tetragonal HgZnTe2 (space group #122) / HSE / calculated band-gap energy: 0.95 eV
monoclinic Ge2SbTe4(1 1 0) surface (space group #12), 3.9 Å slab / GGA-PBEsol / calculated band-gap energy: 0.00 eV
PtNi2, (010) film, about 11 Å thick / WC / calculated band-gap energy: 0.00 eV
monoclinic AlNbO4 / GGA-PBEsol / calculated band-gap energy: 3.57 eV
tetragonal MoNi2Zn (space group #123) / r²SCAN+rVV10 / calculated band-gap energy: 0.00 eV
NiSeS (space group P213), (001) surface, 8.5 Å film / LDA / calculated band-gap energy: 0.00 eV
tetragonal ScMnPt2(1 0 0) surface (space group #139), 8.2 Å slab / vdW-DF / calculated band-gap energy: 0.00 eV
monoclinic FeCoSb4(1 1 0) surface (space group #10), 5.6 Å slab / PBEsol+DMFT / calculated band-gap energy: 0.00 eV